First-principles data

r2SCAN meta-GGA predicts that O<sub>4</sub>SiTi (Cmcm) (remark: doubtful: it includes the strain energy of another functional's geometry) has a total energy with respect to the F-43m structure of 49.15 meV/atom.

PET-MAD-S 1.6+D3(BJ) (machine-learned potential) predicts that AlInSb<sub>2</sub> (P-4m2) has a total energy with respect to the F-43m structure of -4.05 meV/atom.